First-principles data

r²SCAN run on KNaCmTaO₅ in P4/nmm, No. 129 finished: effective mass of conduction electrons within the a–b plane = 0.85 m_e, electron m* (∥ c) = 2.3 m_e
r²SCAN run on Li2PtO3 in C2/m finished: electron m* at 26° relative to the a–b plane normal = 1.0 m_e, electron mass parallel to the b-axis = 1.3 m_e, conduction-band effective mass at 26° from the a axis = 3.5 m_e